Task: estimate the a mean-field microkinetic model on r2SCAN+rVV10//rev-vdW-DF2 (worse than guessing on published processes) result for thermal ALD of RuAl on Al-terminated RuAl(100) from Ru(dmbd)(CO)3, then AlH(CH3)2 (doses: 10 Pa for 2 s then 100 Pa for 10 s, with 5 s purges, dmbd: 2,3-dimethylbutadiene) (remark: this model missed its lab check; growth from the precursor alone may be false; the model has no sink for the precursor's carbon, so any that stays limits growth; some by-products' volatility is assumed; the cycles deposit an excess of the co-reactant's metal, with solid C favoured; the co-reactant alone keeps depositing its own metal).
Answer: net areal density of Al atoms added per cycle at 400 °C 140 atoms/nm² and net areal density of Ru atoms added per cycle at 400 °C 0.00 atoms/nm²

Q: What does a mean-field microkinetic model on optB88-vdW//rev-vdW-DF2 (worse than guessing on published processes) give for thermal ALD of TiAl on Al-terminated γ-TiAl(110) from TiI4, then AlCl3, then H2 (doses: 10 Pa for 2 s then 100 Pa for 10 s then 100 Pa for 10 s, with 5 s purges) (remark: this model missed its lab check; saturation is unsure, as dense layers rebuild the surface; no growth of TiAl, with solid Ti7Cl16 favoured; that may be false, as this functional puts deposition too far uphill)?
A: The net areal density of Al atoms added per cycle at 100 °C is 0.00 atoms/nm² and the net areal density of Ti atoms added per cycle at 100 °C is 0.00 atoms/nm².

Q: What does a mean-field microkinetic model on RPBE//rev-vdW-DF2 (worse than guessing on published processes) give for thermal ALD of Al3Sc on Al/Sc-terminated Al3Sc(111) from Sc(acac)3, then AlH3(N(CH3)3) (doses: 10 Pa for 2 s then 100 Pa for 10 s, with 5 s purges, acac: acetylacetonate) (remark: this model missed its lab check; the model has no sink for the precursor's carbon, so any that stays limits growth; saturation is unsure, as dense layers rebuild the surface; the cycles deposit an excess of the co-reactant's metal; the co-reactant alone keeps depositing its own metal)?
A: The net areal density of Al atoms added per cycle at 400 °C is 9.1e+06 atoms/nm² and the net areal density of Sc atoms added per cycle at 400 °C is 0.00 atoms/nm².

Q: What does a mean-field microkinetic model on RPBE//rev-vdW-DF2 (worse than guessing on published processes) give for thermal ALD of RhAl on Al/Rh-terminated RhAl(110) from [RhCl(CO)2]2, then Al(CH3)3, then H2 (doses: 10 Pa for 2 s then 100 Pa for 10 s then 100 Pa for 10 s, with 5 s purges) (remark: this model missed its lab check; growth from the precursor alone may be false; the model has no sink for the precursor's carbon, so any that stays limits growth; self-limited growth, off the film's composition)?
A: The net areal density of Al atoms added per cycle at 100 °C is 0.00 atoms/nm², the net areal density of Rh atoms added per cycle at 100 °C is 11 atoms/nm², the net areal density of Al atoms added per cycle at 200 °C is 0.00 atoms/nm² and the net areal density of Rh atoms added per cycle at 200 °C is 16 atoms/nm².

Q: What does a mean-field microkinetic model on RPBE//rev-vdW-DF2 (worse than guessing on published processes) give for thermal ALD of Al3Ti on Al-terminated Al3Ti(110) from TiI4, then Al(C2H5)3 (doses: 10 Pa for 2 s then 100 Pa for 10 s, with 5 s purges) (remark: this model missed its lab check; saturation is unsure, as dense layers rebuild the surface; etching; that may be false, as this functional puts deposition too far uphill; the amount may depend on the film's assumed reach; the co-reactant alone keeps depositing its own metal)?
A: The net areal density of Al atoms added per cycle at 400 °C is -11 atoms/nm² and the net areal density of Ti atoms added per cycle at 400 °C is -3.7 atoms/nm².

Q: What does a mean-field microkinetic model on r2SCAN+rVV10//rev-vdW-DF2 (worse than guessing on published processes) give for thermal ALD of NiAl on Al/Ni-terminated NiAl(110) from Ni(tmeda)Cl2, then Al(N(CH3)2)3, then H2 (doses: 10 Pa for 2 s then 100 Pa for 10 s then 100 Pa for 10 s, with 5 s purges, tmeda: tetramethylethylenediamine) (remark: this model missed its lab check; the model has no sink for the precursor's carbon, so any that stays limits growth; the precursor may be bound too weakly, as this method favours another spin; self-limited growth, off the film's composition, with solid C favoured; not yet steady)?
A: The net areal density of Al atoms added per cycle at 100 °C is 0.00 atoms/nm² and the net areal density of Ni atoms added per cycle at 100 °C is 0.20 atoms/nm².

Task: estimate the a mean-field microkinetic model on RPBE//rev-vdW-DF2 (worse than guessing on published processes) result for thermal ALD of CuAl2 on Al-terminated θ-CuAl2(001) from Cu(hfac)(vtms), then AlH(CH3)2 (doses: 10 Pa for 2 s then 100 Pa for 10 s, with 5 s purges, hfac: hexafluoroacetylacetonate, vtms: vinyltrimethylsilane, SiC5H12) (remark: this model missed its lab check; the model has no sink for the precursor's carbon, so any that stays limits growth; some by-products' volatility is assumed; saturation is unsure, as dense layers rebuild the surface; the cycles deposit an excess of the co-reactant's metal, with solid Al2O3 favoured; the co-reactant alone keeps depositing its own metal).
Answer: net areal density of Al atoms added per cycle at 200 °C 320 atoms/nm², net areal density of Cu atoms added per cycle at 200 °C 0.00 atoms/nm², net areal density of Al atoms added per cycle at 300 °C 1100 atoms/nm² and net areal density of Cu atoms added per cycle at 300 °C 0.00 atoms/nm²

Q: What does a mean-field microkinetic model on optB88-vdW//rev-vdW-DF2 (worse than guessing on published processes) give for Al3Ta deposition on Al-terminated Al3Ta(110) by thermal ALD with alternating exposures to first TaF5 and then AlH3(N(CH3)3) (doses: 10 Pa for 2 s then 100 Pa for 10 s, with 5 s purges) (remark: this model missed its lab check; some by-products' volatility is assumed; the cycles deposit an excess of the co-reactant's metal, off the film's composition; the co-reactant alone keeps depositing its own metal; the outcome rests on a by-product's vapour pressure, which is very unsure)?
A: The net areal density of Al atoms added per cycle at 300 °C is 4300 atoms/nm² and the net areal density of Ta atoms added per cycle at 300 °C is 5.3 atoms/nm².

Q: What does a mean-field microkinetic model on rev-vdW-DF2 (worse than guessing on published processes) give for thermal ALD of CoAl on Al/Co-terminated CoAl(110) from Co(acac)2, then AlH3(N(CH3)3) (doses: 10 Pa for 2 s then 100 Pa for 10 s, with 5 s purges, acac: acetylacetonate) (remark: this model missed its lab check; the model has no sink for the precursor's carbon, so any that stays limits growth; the cycles deposit an excess of the co-reactant's metal, with solid C favoured; the co-reactant alone keeps depositing its own metal)?
A: The net areal density of Al atoms added per cycle at 400 °C is 1.1e+07 atoms/nm² and the net areal density of Co atoms added per cycle at 400 °C is 0.083 atoms/nm².